Calculated properties

HSE06 hybrid DFT predicts that Pb substituting for V in ZrTi3V2C6 [C2/m] (1 in 6) has a substitutional energy of 8.55 eV.

r2SCAN meta-GGA predicts that the (001) orthorhombic GeIrTi surface [Pnma] (3.7 Å film) has an electronic DOS in a window of about ±0.2 eV centered on the Fermi energy of 0.696 states/eV per atom.

r2SCAN meta-GGA gives hafnium incorporated on the vanadium sublattice in cubic V<sub>3</sub>W<sub>5</sub> [Im-3m] (1 in 12) a cell parameter a of 6.223 Å, an average of the 8 shortest interatomic distances from the doping site of 2.762 Å and a lattice volume change on a per-atom basis of 1.468 %.

DFT-LDA gives monoclinic CaCd<sub>2</sub>Cs<sub>2</sub>S<sub>4</sub> [C2/m] (remark: doubtful: it includes the strain energy of another functional's geometry) a formation energy from the elements of -1.27 eV/atom.

r2SCAN meta-GGA gives Hf substituting for Pb in rock-salt PbSe [Fm-3m] (3.7% Hf) a cell parameter a of 6.164 Å, an average of the 6 shortest interatomic distances from the doping site of 2.727 Å and a lattice volume change on a per-atom basis of -0.673 %.

SevenNet-0 (machine-learned potential) gives Os5Ru4As6 [R3] a volume of 16.0 Å3/atom.

r2SCAN meta-GGA predicts that zirconium incorporated on the titanium sublattice in monoclinic F<sub>5</sub>SrTi [C2/c] (1 in 4) has a total magnetization of the cell of 4 μB and a maximum atom-resolved spin moment of 1.095 μB.

r2SCAN meta-GGA gives orthorhombic AgKMgSe<sub>2</sub> [Cmme] a cell parameter a of 6.246 Å, a unit-cell edge length b of 14.23 Å and a lattice parameter c of 6.241 Å.

r2SCAN meta-GGA predicts that the (010) monoclinic Ba<sub>2</sub>CaNbO<sub>6</sub> surface [C2/m] (5.9 Å film) has an electronic DOS in a window of about ±0.2 eV centered on the Fermi energy of 0.887 states/eV per atom.

PBEsol+SOC gives the (101) tetragonal CeSbTe surface [P4/nmm] (7.8 Å film) a surface energy of 0.78 J/m^2.

HSE06 hybrid DFT gives orthorhombic N<sub>2</sub>NbOY [Pmc2<sub>1</sub>] a G<sub>H</sub> of 71.79 GPa, a VRH Young's modulus of 190.1 GPa, a ν<sub>VRH</sub> of 0.324, an isotropic aggregate V<sub>P</sub> of 6.892 km/s, a polycrystalline shear wave velocity of 3.515 km/s and an elastic Debye temperature θ<sub>D</sub> of 499.9 K.

r2SCAN+SOC gives the (110) D03 Ta<sub>3</sub>W surface (9.2 Å film) a surface energy of 2.76 J/m^2.

DFT (PBEsol) gives the (110) tetragonal ordered IrIn<sub>0.5</sub>Ga<sub>0.5</sub> surface [P4/mmm] (8.4 Å film) a surface energy of 1.73 J/m^2.

TASK predicts that iron incorporated on the molybdenum sublattice in cubic MoRhTaTi [F-43m] (1 in 8) has an electronic DOS in a window of about ±0.4 eV centered on the Fermi energy of 0.498 states/eV per atom and an electron spin polarization in an energy window around E<sub>F</sub> of 3.89 %.

WC predicts that the (101) α-AlH<sub>4</sub>Na surface (9.0 Å film) (remark: doubtful: it includes the strain energy of another functional's geometry) has a surface energy of 0.26 J/m^2.

DFT (PBEsol) gives trigonal AgAl<sub>3</sub>Cu [P-3m1] a volume of 16.0 Å3/atom.

r2SCAN meta-GGA gives P substituting for Se in Zr5Pb3Se [P63/mcm] (1 in 4) an electronic DOS in a window of about ±0.4 eV centered on the Fermi energy of 0.474 states/eV per atom.

PET-OMat-S (machine-learned potential) predicts that tetragonal In<sub>2</sub>LaSc<sub>2</sub>YZn<sub>2</sub> [P-4m2] has a volume of 24.2 Å3/atom.

DFT (PBEsol) gives a neutral Sn vacancy (next to 8 Ag and 4 Cu) in NiAg5Cu6Sn4 [Pm] (32-atom cell) an electronic DOS in a window of about ±0.4 eV centered on the Fermi energy of 0.347 states/eV per atom.

DFT (PBEsol) predicts that rhombohedral AlAsSZn [R3m] has an elastic Debye temperature θ<sub>D</sub> of 368.1 K.

DFT-LDA predicts that trigonal Al<sub>2</sub>N<sub>6</sub>Ti<sub>5</sub>V<sub>3</sub> [P3m1] has an electronic DOS in a window of about ±0.4 eV centered on the Fermi energy of 0.533 states/eV per atom.

HSE06 hybrid DFT gives monoclinic AlAs<sub>3</sub>Ga<sub>2</sub>InSb [Cm] (remark: doubtful: it includes the strain energy of another functional's geometry) a mixing energy relative to Ga<sub>2</sub>Al<sub>2</sub>As<sub>3</sub>Sb and Ga<sub>2</sub>In<sub>2</sub>As<sub>3</sub>Sb in the Cmm2 structure of 4.332 meV/atom.

HSE06 hybrid DFT predicts that the neutral hydrogen interstitial in orthorhombic I<sub>4</sub>RbTl<sub>3</sub> [Cmmm] (32-atom cell) (remark: doubtful) has a calculated largest spacing between adjacent energy levels near the Fermi level of 1.436 eV.

r2SCAN meta-GGA gives the (11-20) rhombohedral Al<sub>3</sub>InP<sub>2</sub>Sb<sub>2</sub> surface [R3m] (6.3 Å film) a valence band maximum below the vacuum level of 5.31 eV.

r2SCAN meta-GGA gives a film with its surfaces parallel to the (110) planes of GaNiSc<sub>2</sub> (about 9 Å thick (on the ordered crystal's own axes), with Pd for the outermost Ni) a workfunction of 3.84 eV.

r2SCAN+D3(BJ)-ATM predicts that the (110) tetragonal CuScY surface [I4mm] (7.0 Å film) has a workfunction of 3.02 eV.

PBEsol+DMFT predicts that tetragonal AlAu<sub>5</sub>Mn [P4/mmm] has a maximum long-time d-shell magnetic moment in the paramagnetic phase of 3.963 μB and a largest instantaneous d-shell moment m<sub>inst</sub> of 4.029 μB.

DD-r2SCANH predicts that a neutral zinc-on-selenium antisite (next to 1 Cd and 3 Mg) in triclinic CdMg<sub>2</sub>Se<sub>5</sub>Zn<sub>2</sub> [P1] (30-atom cell) (remark: doubtful: the moment doesn't fit the electron count, so bands are partly filled on this k-mesh) has a calculated largest spacing between adjacent energy levels near the Fermi level of 0.799 eV, a calculated energy gap between occupied and unoccupied states of 0.000 eV, a total magnetization of the cell of 1.5 μB and a maximum atom-resolved spin moment of 0.220 μB.

DFT (PBEsol) predicts that the (010) surface of BaSnBi2 [Cmcm] (12.3 Å film) has a surface energy of 0.49 J/m^2.

DFT (PBEsol) gives sulfur incorporated on the nitrogen sublattice in cubic NTi<sub>3</sub>Zn<sub>3</sub> [Fd-3m] (1 in 4) an electronic DOS in a window of about ±0.4 eV centered on the Fermi energy of 0.697 states/eV per atom.

When BaMoO4 (I41/a) is measured, the optical gap is 4.3 eV (scheelite, powder, solid-state synthesis at 900 C, crystallite size 154 nm, UV-Vis absorption). HSE06 hybrid DFT gives scheelite-type BaMoO<sub>4</sub> a calculated smallest direct gap of 5.733 eV.

PBEsol+SOC gives Li3CeBiAs [C2/m] an electronic DOS in a window of about ±0.4 eV centered on the Fermi energy of 1.294 states/eV per atom, a maximum atom-resolved spin moment of 0.806 μB and a magnitude of the largest atomic orbital magnetic moment of 0.780 μB.